Calculations on K3Cu2Mn2F12 (P2) with r2SCAN+U yield a density of 3.67 g/cm³.
Calculations on Li3Mn2Sn2S8 (P2) with r²SCAN yield a density of 3.01 g/cm³, a decomposition energy (negative if stable) of 79 meV/atom and a cohesive energy of the solid of 3.67 eV per atom.
With r²SCAN, we obtain for NaUOsO$_{6}$ (P2$_{1}$) a density of 7.48 g/cm³ and a cohesive energy of the solid of 5.75 eV per atom.
With r²SCAN, we obtain for NbNi$_{2}$ZnSb$_{2}$ (I$\bar{4}$2d) a volume of 17.6 Å³/atom.
With HSE, we obtain for wurtzite-stannite Cu$_{2}$HgSiS$_{4}$ a computed smallest direct gap of 1.64 eV.
With r2SCAN+rVV10, we obtain for CsI3In (Pnma) a volume of 44.0 Å³/atom.
With r2SCAN+rVV10, we obtain for LuOBr (P4/nmm) a density of 7.74 g/cm³, a decomposition energy (negative if stable) of 13 meV/atom and a cohesive energy of the solid of 6.15 eV per atom.
Calculations on CuTe$_{2}$Cl (P2$_{1}$) with HSE yield a computed energy band gap of 1.68 eV. Measurements on CuTe2Cl (P21/c) find an optical gap of 1.2 eV (single crystal, 298 K, spectral reflectance).